SiO2 on Si0.75Ge0.25(001) strained to Si, Si dangling bond (backed by two Si and one Ge, a model of the Pb1 centre) near the interface, 1.0 Å into the Si0.75Ge0.25 from interface 1, total charge 0, reaction: Si-H + HF → Si-F + H2 / RPBE + transition-state theory with a kT/h prefactor (remark: one path at one site in one model; the reactants have a lower arrangement; not checked against measurements) / log10 of the zero-point-corrected forward rate per second (at 125 °C) -3.5 / log10 of the zero-point-corrected forward rate per second (at 400 °C) 3.4
clean β-Ga2O3(010), reaction Ga* + TiF4(g) → [1 Ti in Ga's place, with 1 F adsorbed]* + GaF3(g) at a top Ga atom (originally bonded to 3 O), A = 1.37 nm² per surface cell / ωB97M-V//r2SCAN+rVV10 (remark: not checked against measurements; the surface is metastable, as it has a lower form) / reaction energy of the conversion -0.03 eV
low-density amorphous InGaZnO4 (5.24 g/cm³), In atom (bonded to 5 O at 2.11 to 2.18 Å), melt-quench model no. 8, without defects / LAK on r2SCAN geometries (remark: such values missed their lab check, which had only other elements; a learned potential made the glass) / quadrupole coupling C_Q of ¹¹⁵In 248 MHz
indium gallium oxide (amorphous, 3 In per 1 Ga), Ga atom (neighbours O at 1.83, 1.84 and 1.88 Å; nearest metal In at 3.14 Å; 1.79 Å from the defect) with the most spin in its sphere at an O vacancy (charge +1; the missing O was bonded to 2 In and 1 Ga; nearest metals Ga at 1.8 Å, In at 2.1 Å, In at 2.7 Å, In at 2.9 Å and In at 3.7 Å) / LAK on r2SCAN geometries (remark: a learned potential made the glass; this form is never the stable one in HSE06) / net s spin on the atom (in its PAW sphere) 0.095 electrons / net p spin on the atom (in its PAW sphere) 0.102 electrons / net d spin on the atom (in its PAW sphere) 0.005 electrons
gaseous SbO2⁺, triplet, cation of: antimony dioxide / ωB97M-V//ωB97X-D3(BJ) (remark: the singlet is spin-contaminated, so the true gap is probably about twice this; a ground state's spin is unsure) / electronic energy of the singlet relative to the triplet 0.06 eV
bare copper(111), reaction CHO2* → H* + CO2 at a full inhibitor layer of HCOOH (bound by HCOOH → CHO2* + ½ H2; 6.7 per nm²), slab cell with a surface area of 1.48 nm² / transition-state theory on r2SCAN+rVV10 (remark: this method missed its lab check on layers' densities and losses; a higher saddle may lie on the way; other bonds change too) / log10 of the net rate per site in s⁻¹, ignoring competing reactions (150 °C) 3.9 / log10 of the net rate per site in s⁻¹, ignoring competing reactions (250 °C) 5.8 / log10 of the net rate per site in s⁻¹, ignoring competing reactions (350 °C) 7.1 / log10 of the net rate per site in s⁻¹, ignoring competing reactions (450 °C) 8.0
self-trapped-hole peroxide state (q = +2) in a-In-Ga-Zn-O with In:Ga:Zn = 2:1:3 / DD-PBE0 (remark: a learned potential made the glass; not checked against measurements, and a related check on crystals missed) / standard deviation over sites at the top of the valence band of the transition level (+2/0) 0.16 eV / standard deviation over sites at the top of the valence band of the transition level above valence band (+2/0) 0.14 eV
hydroxylated α-quartz SiO2(0001) (9.7 geminal silanols/nm²), ordered monolayer of the aminosilane C10H17NSi (O-H* + R-SiMe2(NMe2) → O-SiMe2R* + HNMe2, R = phenyl), 1.95 × 10¹⁴ molecules/cm², 2 per cell / optB88-vdW on rev-vdW-DF2 geometries (remark: not checked against measurements) / reaction energy per molecule (from the uncoated surface and the gas, negative if favourable) -1.10 eV
O-site vacancy in 2:1 In:Zn amorphous oxide (cation atomic ratio), 23 sampled electron trap sites, E_F at the CBM / DFT-r2SCAN (remark: a learned potential made the glass; not checked against measurements) / share of sites whose stable charge is +2 100 %
oxygen monovacancy in the near-interface region of HfO2/SiO2 on (001) Si0.75Ge0.25 under Si-matched in-plane strain, 0.3 Å into the Si0.75Ge0.25 from interface 1, the upper (001) face of Si0.75Ge0.25 against SiO2, total charge 0, reaction: among the atoms of Si-Si + HCl, a step that breaks Si-Si and O-H and forms Si-H and Si-H / RPBE + transition-state theory with a kT/h prefactor (remark: one path at one site in one model; a more direct path may be much lower; not checked against measurements) / log10 of the zero-point-corrected forward rate per second (at 125 °C) -7.3 / log10 of the zero-point-corrected forward rate per second (at 400 °C) 1.2
H-terminated Si(100)-(2×1) (one H per dimer atom), one impact of a neutral 25 eV He atom, incident along the normal, on a line that passes 1.92 Å from Si 1.2 Å below the top and 0.14 Å from Si 2.5 Å below the top, slab at 0 K, depths below the host's highest atom, negative above it / r2SCAN molecular dynamics (remark: the pseudopotentials make the closest collision's repulsion too low; one trajectory, not a mean) / kinetic energy of the projectile (at 0.4 fs) 24.99 eV / kinetic energy of the projectile (at 2.2 fs) 24.98 eV / kinetic energy of the projectile (at 4.1 fs) 24.92 eV / kinetic energy of the projectile (at 6 fs) 24.67 eV / kinetic energy of the projectile (at 7.9 fs) 23.63 eV / kinetic energy of the projectile (at 9.9 fs) 20.47 eV
the gas-phase dissociation Al(OMe)2 → Al(OMe) + OCH3 / B2GP-PLYP-D3(BJ)//ωB97X-D3(BJ) (remark: not checked against measurements) / bond dissociation energy at 0 K 2.77 eV
thermal atomic layer deposition of RhSi from RhF6 and then SiH3N(CH3)2 on the silicon-terminated RhSi(011) surface (MnP structure, b < a < c), doses: 10 Pa for 2 s then 100 Pa for 10 s, with 5 s purges / a mean-field microkinetic model on rev-vdW-DF2 (worse than guessing on published processes) (remark: this model missed its lab check; some by-products' volatility is assumed; saturation is unsure, as dense layers rebuild the surface; by-products leave only because the model's crowding weakens their binding; self-limited growth, with solid SiC favoured; the amount may depend on the film's assumed reach; the outcome rests on a by-product's vapour pressure, which is very unsure) / net Rh growth per cycle (100 °C) 9.8 atoms/nm² / net Si growth per cycle (100 °C) 13 atoms/nm²
amorphous InGaZnO_x (In/Ga/Zn molar ratio 1/2/1), O atom (neighbours Zn at 1.99 Å (which has 5 O), In at 2.07 Å (5 O), In at 2.10 Å (6 O); 3.23 Å from the defect) at an O vacancy (charge +1; the missing O was bonded to 1 In and 2 Ga; nearest metals Ga at 1.7 Å, In at 2.0 Å, Ga at 2.4 Å, Zn at 2.7 Å and Ga at 3.6 Å) / LAK on r2SCAN geometries (remark: not checked against measurements; a learned potential made the glass; this form is never the stable one in HSE06) / isotropic ¹⁷O hyperfine coupling -26.7 MHz / principal ¹⁷O hyperfine value (smallest in size) -18.5 MHz / principal ¹⁷O hyperfine value (middle in size) -18.7 MHz / principal ¹⁷O hyperfine value (largest in size) -43.0 MHz
FSG (SiOF) with 7 at.% F (modeled as Si36F8O68), reaction Si-F + HCl → Si-Cl + HF of one molecule with one Si-F bond, one 1.58 Å bond chosen for a low-energy saddle point, first shell of the attacked Si: F at 1.58 Å and O at 1.60, 1.61 and 1.61 Å, first shell of the leaving F: 1 Si / r2SCAN on r2SCAN+rVV10 geometries (remark: not checked against measurements; the glass is a bond-switching model) / energy of the molecule beside the bond before it reacts (relative to the free gas and the empty glass) 0.02 eV
Ir3LuB2 (P6/mmm), relaxed using the r2SCAN functional / PBEsol + Boltzmann transport with a constant mean free path (remark: not checked against measurements) / transverse orbital magnetoresistance Δρ/ρ (averaged over three axes, with field times mean free path at 100 T nm) 2.0 % / transverse orbital magnetoresistance Δρ/ρ (averaged over three axes, with field times mean free path at 1000 T nm) 47 % / longitudinal orbital magnetoresistance Δρ/ρ (averaged over three axes, with field times mean free path at 100 T nm) 0.90 % / longitudinal orbital magnetoresistance Δρ/ρ (averaged over three axes, with field times mean free path at 1000 T nm) 14 %
fluorinated α-Al2O3(0001) (15.3 bridging F/nm²) with adsorbed O3, undissociated, 0.73 molecules/nm² / rev-vdW-DF2//r2SCAN+rVV10 (remark: not checked against measurements) / adsorption energy (negative if bound) -0.14 eV
the gas-phase ion-pair formation e⁻ + Zr(SiH3)(OMe)3 → Zr(OMe)3⁺ + SiH3⁻ + e⁻ / B2GP-PLYP-D3(BJ)//ωB97X-D3(BJ) (remark: not checked against measurements) / thermochemical threshold energy at 0 K 7.28 eV
freestanding anatase (I41/amd) TiO2 (101) slab with 4 cation layers, 2 by 1 cell, each surface having taken up 2 HF for every 39 Å² / LDA on r2SCAN+rVV10 geometries (remark: not checked against measurements; sensitive to the arrangement of H) / magnitude of the difference between its faces' vacuum levels 0.00 eV
gas-phase reaction CF2 → CF + F / a collision-limit estimate on CCSD(T)//PBE0-D3(BJ) (remark: not checked against measurements) / log10 of an upper bound on the high-pressure rate constant in s⁻¹ (200 °C) -39.6 / log10 of an upper bound on the high-pressure rate constant in s⁻¹ (300 °C) -29.7 / log10 of an upper bound on the high-pressure rate constant in s⁻¹ (400 °C) -22.8
CH3CH* dissociation to CH3C* + H* at the (111) surface of rhodium / r2SCAN+rVV10//rev-vdW-DF2 (remark: the same calculation in rev-vdW-DF2 missed its lab check; the slab's lower magnetic state isn't used) / activation barrier from the adsorbed reactant 0.01 eV
intact O2 molecule in the interstitial space of amorphous In–Ga–Zn oxide (In/Ga/Zn = 1/3/2), site beside a cavity, triplet O2 when q = 0, no metal–O bond at either end / DD-PBE0 (remark: a learned potential made the glass; not checked against measurements, and a related check on crystals missed; one site in one model) / effective correlation energy U -0.59 eV
disilicon dinitride oxide (Cmc21), fluorine-vacancy pair (F_O–V_O), charge +1, C1 but nearly Cs symmetry, atom: the defect's F, with 2 Si as neighbours / HSE06 at r2SCAN's lattice / single-atom (Einstein) wavenumber (stiffest axis, with all other atoms held) 453 cm-1
reactant complex of the gas-phase ligand exchange Mo(CH2CHCH2)Cp(CO)2 + AlH3 → MoHCp(CO)2 + AlH2(CH2CHCH2), spin-zero state / ωB97X-D3(BJ) / Al-C distance (bond that the reaction forms) 3.93 Å / Al-C Mayer bond order (bond that the reaction forms) 0.00